Relaxed structures from a DFT study of Zr on La's site next to interstitial O in La2O3 (P-3m1); at a 6-fold site of O

They can include metastable forms, forms that only their symmetry keeps from distorting, and reference structures, such as a clean host or a free molecule. Many lattices were held, and may come from another functional. Learned potentials proposed many of the starting structures, and made any amorphous part.

A supercell with the defect (27 La, 43 O and 1 Zr atoms, charge +1), relaxed in r2SCAN:
71
Lattice="9.8381 -3.408 0 1.9676 -10.224 -6.127 -1.9676 10.224 -6.127" pbc="T T T"
La 7.823 -4.49 -10.724
La 1.943 -1.136 -10.725
La 5.935 -1.138 -10.716
O 9.779 -5.646 -10.089
O 3.939 -2.255 -10.123
O 7.939 -2.219 -10.071
O 1.965 1.119 -10.069
O 5.926 1.121 -10.055
O 5.924 -7.957 -8.32
O 9.792 -7.945 -8.337
O 3.891 -4.557 -8.329
O 1.938 -1.16 -8.274
O 3.961 2.239 -8.283
O 7.932 2.231 -8.319
O 0.042 2.367 -8.344
O 7.744 -4.471 -8.227
O 5.913 -1.189 -8.241
La 1.946 -5.764 -7.69
La 9.722 -5.626 -7.696
La 7.97 -2.187 -7.662
La 7.867 -9.07 -7.637
La 5.791 -5.71 -7.583
La 3.925 -2.294 -7.636
La 1.974 1.122 -7.629
La 5.94 1.117 -7.611
La 3.949 4.483 -7.576
La 0.084 4.597 -7.617
O 1.542 -3.635 -6.456
O 3.927 -6.998 -6.269
O 7.889 -0.017 -6.155
O 0.001 0.055 -6.182
O 5.917 3.385 -6.169
O 1.98 3.457 -6.19
O 5.915 -10.196 -6.11
O 7.797 -6.812 -6.054
O 3.92 -0.065 -6.076
O 0.006 6.811 -6.14
O 4 6.827 -6.091
O 9.932 -10.173 -6.044
O 5.544 -3.627 -5.809
O 2.67 -3.218 -5.628
La 2.038 -7.867 -4.65
La 5.9 -7.986 -4.606
La 9.858 -7.979 -4.591
La 7.801 -4.604 -4.625
La 5.879 -1.156 -4.592
La 1.978 -1.087 -4.554
La -0.039 2.247 -4.642
La 3.948 2.273 -4.604
La 7.855 2.274 -4.616
La 1.958 5.675 -4.598
Zr 4.081 -4.378 -4.288
O 2.317 -5.49 -4.056
O 9.839 -5.679 -3.991
O 7.825 -2.333 -4.02
O 5.9 1.109 -3.982
O 1.967 1.169 -3.974
O -0.019 4.519 -3.995
O 3.92 4.539 -3.968
O 5.687 -5.658 -3.932
O 4.014 -2.371 -3.778
O 7.842 -4.608 -2.221
O 4.024 -4.47 -2.174
O 1.987 -1.147 -2.163
O -0.057 2.207 -2.232
O 5.939 -1.115 -2.126
La 9.843 -5.688 -1.517
La 7.871 -2.339 -1.524
La 1.957 1.149 -1.51
La 3.963 -2.209 -1.386
O 9.816 -3.42 -0.042

A supercell with the defect (27 La, 43 O and 1 Zr atoms, charge +1), relaxed in HSE06:
71
Lattice="9.8381 -3.408 0 1.9676 -10.224 -6.127 -1.9676 10.224 -6.127" pbc="T T T"
La 7.821 -4.489 -10.714
La 1.947 -1.146 -10.715
La 5.94 -1.145 -10.703
O 9.78 -5.646 -10.082
O 3.942 -2.259 -10.114
O 7.95 -2.22 -10.073
O 1.957 1.106 -10.07
O 5.922 1.115 -10.052
O 0.05 2.387 -8.357
O 5.918 -7.962 -8.328
O 9.78 -7.942 -8.337
O 3.887 -4.562 -8.321
O 1.943 -1.169 -8.273
O 3.957 2.231 -8.286
O 7.933 2.232 -8.322
O 7.748 -4.475 -8.222
O 5.921 -1.194 -8.242
La 1.93 -5.762 -7.7
La 9.729 -5.626 -7.703
La 7.991 -2.18 -7.679
La 7.857 -9.07 -7.648
La 5.79 -5.72 -7.596
La 3.934 -2.293 -7.639
La 1.964 1.118 -7.643
La 5.941 1.117 -7.622
La 3.938 4.472 -7.586
La 0.096 4.613 -7.629
O 1.538 -3.646 -6.431
O 3.917 -7.039 -6.277
O 0.01 0.094 -6.22
O 5.914 3.37 -6.169
O 1.984 3.483 -6.2
O 5.917 -10.206 -6.11
O 3.926 -0.074 -6.067
O 7.882 -0.029 -6.147
O 0.014 6.814 -6.138
O 4.015 6.835 -6.079
O 9.955 -10.15 -6.023
O 7.765 -6.812 -6.046
O 5.523 -3.641 -5.786
O 2.658 -3.212 -5.649
La 5.892 -7.996 -4.6
La 9.85 -7.982 -4.583
La 2.045 -7.848 -4.648
La 7.778 -4.618 -4.614
La 5.884 -1.15 -4.58
La -0.051 2.246 -4.636
La 3.946 2.271 -4.597
La 7.848 2.276 -4.609
La 1.955 5.672 -4.584
La 1.988 -1.086 -4.543
Zr 4.08 -4.355 -4.283
O 2.325 -5.472 -4.052
O 9.835 -5.669 -4.002
O 7.821 -2.346 -4.022
O 5.896 1.111 -3.975
O 1.959 1.173 -3.98
O -0.027 4.521 -3.993
O 3.92 4.537 -3.962
O 5.669 -5.663 -3.925
O 4.014 -2.356 -3.775
O 7.831 -4.62 -2.227
O 4.03 -4.453 -2.176
O 1.987 -1.148 -2.169
O -0.072 2.208 -2.237
O 5.948 -1.111 -2.122
La 9.841 -5.682 -1.531
La 7.87 -2.358 -1.534
La 1.943 1.151 -1.522
La 3.965 -2.198 -1.391
O 9.801 -3.447 -0.073

A supercell with the defect (27 La, 43 O and 1 Zr atoms, charge +1), relaxed in PBEsol:
71
Lattice="9.8381 -3.408 0 1.9676 -10.224 -6.127 -1.9676 10.224 -6.127" pbc="T T T"
La 7.816 -4.488 -10.716
La 1.949 -1.143 -10.717
La 5.936 -1.144 -10.704
O 9.78 -5.643 -10.083
O 3.938 -2.259 -10.106
O 7.948 -2.218 -10.071
O 1.955 1.113 -10.077
O 5.929 1.119 -10.05
O 0.047 2.386 -8.364
O 5.921 -7.97 -8.329
O 9.786 -7.936 -8.334
O 3.895 -4.559 -8.325
O 1.944 -1.161 -8.283
O 3.96 2.222 -8.289
O 7.935 2.237 -8.327
O 7.746 -4.475 -8.236
O 5.914 -1.191 -8.245
La 1.94 -5.762 -7.697
La 9.73 -5.617 -7.705
La 7.988 -2.18 -7.679
La 7.863 -9.073 -7.646
La 5.792 -5.727 -7.597
La 3.925 -2.294 -7.635
La 1.957 1.125 -7.644
La 5.949 1.119 -7.622
La 3.937 4.462 -7.581
La 0.091 4.609 -7.624
O 1.544 -3.639 -6.456
O 3.913 -7.026 -6.298
O 7.894 -0.023 -6.156
O 0.012 0.104 -6.238
O 5.913 3.361 -6.175
O 1.981 3.475 -6.213
O 5.926 -10.21 -6.103
O 0.015 6.815 -6.137
O 4.012 6.839 -6.065
O 9.955 -10.146 -6.022
O 7.757 -6.809 -6.045
O 3.924 -0.081 -6.045
O 5.532 -3.643 -5.773
O 2.663 -3.204 -5.628
La 5.902 -8.001 -4.599
La 9.857 -7.976 -4.589
La 2.037 -7.847 -4.65
La 7.767 -4.62 -4.611
La 5.878 -1.157 -4.58
La -0.053 2.248 -4.637
La 3.949 2.26 -4.597
La 7.852 2.278 -4.607
La 1.959 5.676 -4.586
La 1.988 -1.084 -4.543
Zr 4.08 -4.366 -4.277
O 9.83 -5.666 -3.998
O 2.316 -5.481 -4.049
O 7.823 -2.346 -4.016
O 5.904 1.108 -3.968
O 1.956 1.176 -3.972
O -0.023 4.522 -3.989
O 3.917 4.528 -3.962
O 5.675 -5.677 -3.915
O 4.006 -2.356 -3.774
O 7.825 -4.622 -2.226
O 4.031 -4.456 -2.17
O 1.986 -1.146 -2.168
O -0.073 2.209 -2.24
O 5.942 -1.116 -2.128
La 9.837 -5.68 -1.529
La 7.87 -2.36 -1.533
La 1.939 1.153 -1.519
La 3.96 -2.2 -1.389
O 9.791 -3.444 -0.083

A supercell with the defect (27 La, 43 O and 1 Zr atoms, charge +1), relaxed in RPBE:
71
Lattice="9.8381 -3.408 0 1.9676 -10.224 -6.127 -1.9676 10.224 -6.127" pbc="T T T"
La 7.823 -4.489 -10.725
La 1.942 -1.137 -10.727
La 5.941 -1.14 -10.718
O 9.778 -5.647 -10.092
O 3.942 -2.252 -10.126
O 7.943 -2.221 -10.068
O 1.963 1.118 -10.076
O 5.923 1.117 -10.053
O 5.925 -7.956 -8.317
O 9.788 -7.947 -8.341
O 3.891 -4.554 -8.33
O 1.939 -1.161 -8.276
O 3.961 2.234 -8.282
O 7.932 2.23 -8.313
O 0.043 2.37 -8.34
O 7.743 -4.473 -8.22
O 5.918 -1.191 -8.237
La 1.946 -5.767 -7.693
La 9.722 -5.625 -7.698
La 7.972 -2.189 -7.658
La 7.866 -9.07 -7.637
La 5.788 -5.708 -7.58
La 3.93 -2.289 -7.641
La 1.974 1.121 -7.629
La 5.939 1.116 -7.607
La 3.951 4.477 -7.574
La 0.087 4.599 -7.615
O 1.527 -3.65 -6.455
O 3.921 -6.99 -6.274
O 0.007 0.055 -6.183
O 5.915 3.382 -6.17
O 1.984 3.459 -6.192
O 5.918 -10.195 -6.113
O 3.92 -0.063 -6.08
O 7.886 -0.021 -6.15
O 0.007 6.814 -6.139
O 4.008 6.833 -6.085
O 9.935 -10.173 -6.035
O 7.796 -6.815 -6.047
O 5.553 -3.628 -5.816
O 2.666 -3.206 -5.636
La 5.902 -7.991 -4.607
La 9.852 -7.982 -4.587
La 2.036 -7.863 -4.649
La 7.801 -4.609 -4.627
La 5.884 -1.155 -4.596
La 1.976 -1.08 -4.551
La -0.04 2.247 -4.645
La 3.948 2.274 -4.604
La 7.855 2.274 -4.619
La 1.96 5.677 -4.599
Zr 4.084 -4.378 -4.288
O 2.315 -5.491 -4.053
O 9.839 -5.678 -3.99
O 7.826 -2.337 -4.026
O 5.899 1.108 -3.986
O 1.966 1.175 -3.973
O -0.018 4.519 -4
O 3.921 4.54 -3.97
O 5.69 -5.668 -3.934
O 4.015 -2.361 -3.78
O 7.84 -4.611 -2.218
O 4.03 -4.466 -2.165
O 1.986 -1.142 -2.158
O -0.061 2.206 -2.232
O 5.945 -1.113 -2.122
La 9.843 -5.687 -1.514
La 7.871 -2.345 -1.523
La 1.956 1.153 -1.505
La 3.964 -2.202 -1.384
O 9.81 -3.424 -0.045
